Computed values

According to HISS, a Ga vacancy with added H near the interface of Al2O3 on As-terminated In0.5Ga0.5As(001) (5.4 Å into the In0.5Ga0.5As from interface 1, the upper As-terminated (001) face of In0.5Ga0.5As against Al2O3) (remark: one site in one model; includes a wider rearrangement of the stack; the same calculation in HSE06 missed its lab check) has an ε(+2/0) − E_VBM, In0.5Ga0.5As of 0.31 eV and an ε(0/-2) − E_VBM, In0.5Ga0.5As of 0.44 eV.